monoclinic ordered Bi2Se0.5S2.5 [Pm] was studied in r2SCAN+D4, where its average electron effective mass equals 0.22 m_e.

A neutral Bi-on-Li antisite defect (site 4 of 4) in rhombohedral Ag2 Bi1 In1 Li4 [R3m] (32-atom cell) was studied in r2SCAN, where its density of electronic states g(E) within roughly 0.4 eV on either side of the Fermi level equals 0.226 states/eV per atom.

Within SCAN, Ta replacing Hf in a sheet of ordered Hf0.5Zr0.5S2 (25% Ta) is found to have a work function Φ of 5.32 eV.

Within PET-MAD-S 1.6 (machine-learned potential), a (001)-oriented surface of rock-salt lead(II) sulfide (11.8 Å film) is found to have a surface energy per unit area of 0.16 J/m2.

A (11-20)-oriented surface of rhombohedral ordered Mg0.5Cd0.5Te [R3m] (4.6 Å film) was studied in PBE, where its ⟨dNN⟩ equals 2.760 angstrom, its z_max − z_min of the slab's atomic positions equals 2.860 angstrom and its smallest interatomic separation equals 2.739 angstrom.

Within RPBE, CdZnAlGa3O8 [Cm] (remark: doubtful: it includes the strain energy of another functional's geometry) is found to have an excess enthalpy over a mechanical mixture of C2/m CdZnGa4O8 and C2/m CdZnAl4O8 of 6.379 meV/atom.

A (110)-oriented surface of monoclinic B8 Fe1 Mn1 [P2/m] (7.5 Å film) was studied in LDA, where its density of electronic states g(E) within roughly 0.2 eV on either side of the Fermi level equals 0.334 states/eV per atom, its spin polarization ratio near the Fermi energy equals -19.39 % and its highest spin moment of any atom equals 0.530 μ_B.

Within MACE-MPA-0 (machine-learned potential), the neutral Ru self-interstitial in orthorhombic ordered Ba0.5Sr0.5RuO3 [Amm2] (30-atom cell, from the pure elements) is found to have an E_form of 2.55 eV.

Within WC, monoclinic Au1 Hf3 Ti1 Zn1 [Cm] (remark: doubtful: it includes the strain energy of another functional's geometry) is found to have an excess enthalpy over a mechanical mixture of C2/m Hf4AuZn and C2/m Ti4AuZn of 6.329 meV/atom.

Within PBEsol, Ga replacing Al in orthorhombic Al1 Fe2 Mn1 [Immm] (under +0.75% of biaxial strain in the (100) plane ({110} on the underlying cubic axes), 1 in 8) is found to have a substitution energy E_sub of 0.36 eV.

Within PBEsol, Zn replacing Al in cubic ordered AlSb0.75As0.25 [P-43m] (1 in 16) (remark: doubtful) is found to have a substitution energy E_sub of 0.60 eV.

A (10-11)-oriented surface of alpha-gallium(III) oxide (6.2 Å film) was studied in PBEsol, where its surface energy per unit area equals 0.82 J/m2.

Within PBE, a (001)-oriented surface of B20 cobalt monogermanide [P213] (4.6 Å film) is found to have a ⟨dNN⟩ of 2.350 angstrom, a z_max − z_min of the slab's atomic positions of 3.052 angstrom and a smallest interatomic separation of 2.321 angstrom.

Within optB86b-vdW, a sheet of MoSTe [P-3m1] (3 layers) (remark: doubtful) is found to have an ionisation energy of 3.83 eV.

Within MACE-MPA-0 (machine-learned potential), the (110) surface of MoGeSi [I4mm] (11.5 Å film) is found to have a surface energy per unit area of 1.53 J/m2.

Within HSEsol, rhombohedral ordered Cd0.5Hg0.5S0.5Se0.5 [R3m] is found to have a calculated band-gap energy of 0.66 eV.